Calculated properties

- In3Ga3Al4P6Bi4 in Cm: r2SCAN volumetric mass density 5.321 g/cm³, mean distance to the closest neighbouring atom 2.496 Å, unit-cell edge length a 34.63 Å, b-axis length 4.198 Å, lattice parameter c 7.245 Å, β (conventional cell) 93.97 degrees
- LaNiO2 in R-3m, on the lattice of GdNiO2: MGGAC computed band-gap energy 0.00 eV
- ordered AlP0.2Sb0.8 in R3m, +0.5% biaxial strain in the (0001) plane: PBEsol volume 27.6 Å³/atom
- LaLuH2O2S2 in Pm: r2SCAN heat of formation -2.25 eV/atom
- VW2Si6 in Immm: LAK density of states within about 0.2 eV of the Fermi energy 0.278 states/eV per atom
- burnt lime in Pm-3m: RPA@r2SCAN heat of formation -2.73 eV/atom; vs expt.: CaO (lime, Fm-3m): formation enthalpy -635.09 kJ/mol (298 K, calorimetry)
- barium hexafluoridorhodate(IV) in R-3m: HSE06 maximum site-projected spin moment 0.752 μ_B
- silicon tetrahydride in C2/c, at 2 GPa: vdW-DF3-opt1 volume 9.6 Å³/atom
- LaFe4Al8 in I4/mmm, spins ferromagnetic: LAK density of states within about 0.4 eV of the Fermi energy 0.484 states/eV per atom, spin polarization near EF -39.14 %, maximum site-projected spin moment 2.463 μ_B
- In2MnZnF6 in Fm-3m, -1% uniaxial strain along [110]: PBEsol+U computed band-gap energy 2.71 eV
- Mg2SnTe4 in I-42m: WC computed smallest direct gap 0.963 eV
- SiS2 in C2221: v2-sregTM (remark: doubtful) hole conductivity effective mass (directional harmonic mean) 1.512 mₑ